crystal; symmetry; system; theory; remark; result
amorphous InGaZnO4 with a low mass density of 5.24 g cm⁻³; -; "In atom (bonded to 5 O; 3.13 Å from the defect) at an O vacancy holding one H (charge +1; as H on metal; the missing O was bonded to 2 In and 1 Ga; nearest metals In at 2.0 Å, Ga at 2.0 Å, In at 2.1 Å, Ga at 3.0 Å and In at 3.5 Å)"; HSE06 on r²SCAN geometries; "such values missed their lab check, which had only other elements; a learned potential made the glass"; ¹¹⁵In C_Q -413 MHz
alpha-quartz silica; P3221, no. 154; (B_Si + Cu_i) complex, charge +1, spin 1/2, about C1 symmetry, nucleus: B with 4 O at 1.39 to 1.59 Å and 1 Cu at 2.53 Å, part of the defect, 2.53 Å from the atom with the most spin; r²SCAN on HSE06 geometries; in a test radical the isotropic part was over 25% off the all-electron value; "isotropic ¹¹B hyperfine coupling constant -3.73 MHz; b(¹¹B) (A∥ = a + 2b) 1.19 MHz"
decomposition of adsorbed AlH2(hfac) to adsorbed AlH2 and adsorbed hfac on Ru(0001); -; hfac: hexafluoroacetylacetonate; r²SCAN+rVV10//rev-vdW-DF2; this method puts whole depositions too far uphill; energy change of the surface reaction, each species adsorbed on its own 0.95 eV
monoclinic hafnium oxide; -; Sr_Hf, spin state with total moment 0 μB for defect charge 0 and 1 μB for defect charge -1, metastable form of the defect at charge 0; DFT-HSE06; one charge is never the lowest (negative U); "ΔQ in the one-dimensional configuration coordinate diagram (0/-1) 5.06 amu^½ Å; max. atomic displacement, 0/-1 0.55 Å"
clean Mo(110) surface; -; "O atom (bonded to C, and to 2 Mo of the surface; one of 2 alike) of intact adsorbed tricarbonyl(2,3-dimethylbutadiene)ruthenium, adsorbed at an areal density of 0.89/nm²"; r²SCAN ΔSCF on r²SCAN+rVV10 geometries; "its lab check passed, but had no case like this; at best metastable, as a reacted form is lower"; BE(O 1s) relative to the Fermi edge with single-line experimental calibration 531.32 eV